Calculated properties

dimer-reconstructed Si(100)-(2×1) surface with each dimer atom capped by one I, etch step (*Si)2(*SiI)SiI + Br(g) → (*Si)2SiIBr + *SiI• (Br• breaking the Si-Si dimer bond), 1.18 nm² surface cell | HSE06-D3(BJ)//r²SCAN+rVV10 (remark: this method missed its lab check on barriers; includes the strain of a crowded layer; semilocal DFT tends to lower or remove radicals' barriers) | activation barrier (from the adsorbed state) 0.89 eV | reverse barrier (from an intermediate) 0.26 eV | overall barrier (largest rise from any state to a later one) 0.89 eV
hydrogen-passivated Ge(100)-2×1 surface with one hydrogen atom on each dimer atom, etch step (*Ge)2(*GeH)Ge• + CH2F2(g) → (*Ge)2(*GeH)GeF + CH2F(g) (the dangling bond taking F from CH2F2), 1.28 nm² surface cell | rev-vdW-DF2//r²SCAN+rVV10 (remark: r2SCAN+rVV10 missed its lab check on barriers; semilocal DFT tends to lower or remove radicals' barriers) | activation barrier (from the adsorbed state) 1.06 eV | transition-state energy (relative to the separated reactants) 0.86 eV | reverse barrier (from the adsorbed products) 0.61 eV | overall barrier (largest rise from any state to a later one, desorption included) 1.06 eV
α-cristobalite SiO2(101) surface with 4.9 single silanol groups/nm², reaction O-TiBr3* + H2O → O-TiBr2(OH)* + HBr (co-reactant's ligand exchange; following O-H* + TiBr4 → O-TiBr3* + HBr; the grafted Ti is bonded to one O of the surface), 1.63 nm² supercell | HSE06-D3(BJ)//r²SCAN+rVV10 (remark: r2SCAN+rVV10 missed its lab check on barriers) | activation barrier (from the adsorbed state) 0.95 eV | transition-state energy (relative to the separated reactants) -0.04 eV | reverse barrier (from the adsorbed products) 0.30 eV | overall barrier (largest rise from any state to a later one, desorption included) 1.10 eV
NH2/NH-terminated β-Si3N4(0001) (6.0 NH2/nm², 6.0 NH/nm²), etch step (*N)2SiF2 + PF3(g) → (*N)SiF3 + *N(PF2) (PF3 breaking the Si-N back bond; once the site has reacted with 1 HF; the site also has a dative bond to *NH2), 1.50 nm² surface cell | HSE06-D3(BJ)//r²SCAN+rVV10 with a ωB97M-V cluster correction (remark: r2SCAN+rVV10 missed its lab check on barriers; other bonds change too) | activation barrier (from the adsorbed state) 2.35 eV | transition-state energy (relative to the separated reactants) 1.92 eV | reverse barrier (from an intermediate) 1.53 eV